Calculated properties

- MgSi₁₀C₁₀ (space group P3m1): DFT-HSE06 mean atomic volume 10.5 Å3/atom
- CsNpO₄ (space group Pbcm): DFT-r2SCAN formation enthalpy -2.63 eV per atom